When Ca on Al's site next to Ge on Al's site in wurtzite AlN (space group P63mc) (charge -1, spin 1/2, about C1 symmetry, nucleus: Al with 4 N at 1.83 to 1.90 Å, 3.27 Å from the atom with the most spin) is calculated with PBEsol on HSE06 geometries (remark: this charge is never the stable one), the quadrupole coupling eQVzz/h of ²⁷Al is -4.06 MHz and the net spin on the atom (in its Voronoi cell) is 0.016 electrons.
When Pb_Ga in hexagonal GaN (charge 0, spin 1/2, about C3v symmetry, nucleus: Ga with 4 N at 1.92 to 1.95 Å, 1.92 Å from the atom with the most spin, mean of 3 alike) is calculated with DD-PBE0 on HSE06 geometries (remark: the isotropic part lacks core polarization), the isotropic ⁶⁹Ga hyperfine coupling a is -19.5 MHz and the axial ⁶⁹Ga hyperfine coupling b (A∥ = a + 2b) is 0.77 MHz.
We ran HSE06 ΔSCF on r2SCAN geometries on Ga on Al's site next to Zr on Al's site in alpha-Al2O3 (space group R-3c) (charge +1, atom: O with 2 Al at 1.87 to 1.88 Å, 1 Ga at 2.10 Å and 1 Zr at 2.14 Å, 2.1 Å from the defect) (remark: such values missed their lab check) and found that its core-level O 1s binding-energy shift (relative to the perfect crystal) is 0.31 eV.
We ran r2SCAN+rVV10 on polar orthorhombic (Pca21) Hf0.5Zr0.5O2 with Se on 6.25% of the anion sites (stress-free, one quasi-random Hf16Zr16O60Se4 cell) and found that its effective coordination number of Hf is 6.3, its mean bond length of Hf is 2.140 Å, its effective coordination number of Zr is 6.3, its mean bond length of Zr is 2.160 Å, its effective coordination number of O is 3.3 and its mean bond length of O is 2.145 Å.
We ran HSE06-D3(BJ)//r2SCAN+rVV10 on the ligand transfer O* + PCl3 → O-PCl2* + Cl*, which hands Cl to a top Zr atom (originally bonded to 6 O) on bare monoclinic ZrO2(-111) (1.33 nm² cell) (remark: not checked against measurements) and found that its adsorption energy before reaction (negative if bound) is -1.24 eV.
When Al on Zr's site next to Ti on Hf's site in HfZrO4 (space group Pc) (polar orthorhombic phase, Hf and Zr in alternate (001) planes, charge -1) is calculated with r²SCAN (remark: such values missed their lab check), the initial-state O 1s binding-energy shift from the perfect crystal (one atom 4.0 Å from the defect's centre) is -0.09 eV.
When the elementary reaction *Al(acac)I2 → *Al(acac)I + *I over Al/Ir-terminated IrAl(110) (acac: acetylacetonate) is calculated with harmonic transition-state theory on RPBE//rev-vdW-DF2, the log10 of the forward rate constant in s⁻¹ (200 °C) is 11.3, the log10 of the forward rate constant in s⁻¹ (300 °C) is 11.5, the log10 of the forward rate constant in s⁻¹ (400 °C) is 11.7, the log10 of the backward rate constant in s⁻¹ (300 °C, per site at unit coverages) is 4.4 and the log10 of the reaction probability per collision from the gas (300 °C) is -9.3.
When Pt(CH2CHCH2)2(ads) → Pt(CH2CHCH2)(CH2CHCH)(ads) + H(ads) on the Pt(111) surface is calculated with r2SCAN+rVV10//rev-vdW-DF2 (remark: this method puts whole depositions too far uphill), the reaction energy (each species adsorbed separately) is -0.17 eV.
We ran LAK on r2SCAN geometries on an In atom (bonded to 5 O; 3.71 Å from the defect) at an O vacancy (charge +2; the missing O was bonded to 1 In and 2 Ga; nearest metals Ga at 2.1 Å, Ga at 2.2 Å, In at 2.3 Å, Ga at 3.2 Å and In at 3.5 Å) in amorphous indium gallium oxide with an atomic In:Ga ratio of 2:1 (remark: such values missed their lab check, which had only other elements; a learned potential made the glass) and found that its quadrupole coupling C_Q of ¹¹⁵In is -178 MHz.
When an O atom (neighbours Ga at 1.78 Å (which has 4 O), Ga at 1.87 Å (5 O), Ga at 2.09 Å (6 O)) in amorphous gallium zinc oxide with an atomic Ga:Zn ratio of 5:1 (defect-free, quenched sample 7, 1 eV broadening, energy scale calibrated to ZnO's measured peak) is calculated with r2SCAN with a full core hole (remark: such values missed their lab check; a learned potential made the glass), the onset of the O K-edge absorption (where the cross-section reaches 0.25 Mb) is 532.51 eV, the centroid of the O K-edge absorption (over 528 to 548 eV) is 538.94 eV, the peak energy of the O K-edge absorption (1st of 3 peaks) is 534.6 eV, the peak energy of the O K-edge absorption (2nd of 3 peaks) is 539.7 eV and the peak energy of the O K-edge absorption (3rd of 3 peaks) is 541.9 eV.
When a 3-atom Co cluster on bare monoclinic WO3(001) (lowest form found, unreacted with the surface) is calculated with rev-vdW-DF2 (remark: the same calculation in r2SCAN+rVV10 missed its lab check; may include a change of the surface itself; an atom lies within the surface), the binding energy per atom against isolated adatoms (positive if bound) is -0.06 eV and the energy to detach one atom as an isolated adatom is -0.17 eV.
We ran r2SCAN on HSE06 geometries on V_C–Sn_C in C (space group Fd-3m, No. 227) (charge -1, spin 1/2, about C2h symmetry, nucleus: C with 4 C at 1.54 to 1.55 Å, 2.41 Å from the atom with the most spin, mean of 4 alike) and found that its net spin on the atom (in its Voronoi cell) is 0.014 electrons.